DFT results

Compound, Case, Functional, Remark, Initial-state chemical shift of the O 1s binding energy from its mean in the defect-free film [eV], Initial-state O 1s core-level shift (CLS) from the same atom's binding energy in the pristine structure [eV]
low-density a-InGaZnO₄ (ρ = 4.75 g/cm³), "O atom (bonded to 2 In and 1 Ga; 3.62 Å from the defect) at an O vacancy (charge +2; the missing O was bonded to 3 In; nearest metals In at 2.2 Å, In at 2.3 Å, In at 2.6 Å, Ga at 3.3 Å and Zn at 3.7 Å)", DFT (r2SCAN), "not checked against measurements; a learned potential made the glass; includes a lasting rearrangement of the glass; without the cell's charged background, about 0.2 eV higher per unit of positive charge; with the core hole its sign may differ", 0.36, 0.28